First-principles data

Task: estimate the PBEsol result for CsRbAu2Te2Se4 in C2 (+1% uniaxial strain along [100], other dimensions held).
Answer: energy relative to the unstrained cell 0.380 meV/atom and uniaxial stress, positive in tension 0.383 GPa

Task: estimate the PET-MAD-S 1.6 (machine-learned potential) result for 8H-SiC in P63mc (+1.5% uniaxial strain along [0001]).
Answer: energy relative to the unstrained cell 3.431 meV/atom and uniaxial stress, positive in tension 7.131 GPa

Task: estimate the OFR2 result for hafnon (HfSiO4) (-3% biaxial strain parallel to (001)).
Answer: energy relative to the unstrained cell 27.91 meV/atom and mean in-plane stress, positive in tension -14.55 GPa

Q: What does SCAN give for zinc-blende GaAs in F-43m, #216 (ε_[001] = +1.5%, uniaxial)?
A: The energy relative to the unstrained cell is 1.702 meV/atom and the uniaxial stress, positive in tension is 1.352 GPa.

Task: estimate the r2SCAN result for Mg3Zn3S2Se4 in Cm, #8 (ε_[010] = -1%, uniaxial).
Answer: energy relative to the unstrained cell 0.494 meV/atom and uniaxial stress, positive in tension -0.683 GPa

Q: What does MACE-MPA-0 (machine-learned potential) give for cesium cadmium thallium chloride (CsCdTlCl6) in P312, #149 (+1.5% biaxial strain parallel to (0001))?
A: The energy relative to the unstrained cell is 1.581 meV/atom and the mean in-plane stress, positive in tension is 0.461 GPa.

Task: estimate the r2SCAN+rVV10 result for GeSi3 in P2/m (-1% biaxial strain in the (010) plane).
Answer: energy relative to the unstrained cell 2.825 meV/atom and mean in-plane stress, positive in tension -2.216 GPa

Q: What does PET-OMAD-S+D3(BJ) (machine-learned potential) give for magnesium bismuth oxide (MgBi4O8) in P-1, #2 (+2% biaxial strain parallel to (001))?
A: The energy relative to the unstrained cell is 6.369 meV/atom and the mean in-plane stress, positive in tension is 3.341 GPa.

Q: What does r2SCAN+D3(BJ)-ATM give for MgSiO3 post-perovskite (+3.38% [010]/[100] shear strain)?
A: The energy relative to the unstrained cell is 2.496 meV/atom and the shear stress is 2.915 GPa.

Task: estimate the PBE0 result for HgTe in P42/mnm (+1.5% biaxial strain in the (001) plane).
Answer: energy relative to the unstrained cell 2.821 meV/atom and mean in-plane stress, positive in tension 0.810 GPa

Task: estimate the CHGNet 0.3.0 (machine-learned potential) result for YVO4 in I41/amd (-4.5% biaxial strain in the (001) plane).
Answer: energy relative to the unstrained cell 37.62 meV/atom and mean in-plane stress, positive in tension -10.32 GPa

Task: estimate the PBEsol result for Ge2Si in I-4m2, #119 (+3% [001]/[110] shear strain).
Answer: energy relative to the unstrained cell 4.055 meV/atom and shear stress 1.994 GPa

Q: What does r2SCAN give for MgAl2SnO6 in R3 (+1.5% biaxial strain in the (0001) plane, other dimensions held)?
A: The energy relative to the unstrained cell is 7.220 meV/atom and the mean in-plane stress, positive in tension is 7.694 GPa.

Task: estimate the vdW-DF3-opt2 result for ZrAuIn in F-43m (-0.75% biaxial strain in the (111) plane).
Answer: energy relative to the unstrained cell 1.758 meV/atom and mean in-plane stress, positive in tension -1.609 GPa

Task: estimate the PET-OMat-S (machine-learned potential) result for indium tin sulfide (In2SnS) in I-42d, #122 (under biaxial strain of +1.5% in the (001) plane, other dimensions fixed).
Answer: energy relative to the unstrained cell 3.325 meV/atom and mean in-plane stress, positive in tension 1.076 GPa

Task: estimate the BEEF-vdW result for rubidium technetium fluoride (RbTcF6) in Fm-3m, #225 (+2% biaxial strain parallel to (110)).
Answer: energy relative to the unstrained cell 0.606 meV/atom and mean in-plane stress, positive in tension 0.310 GPa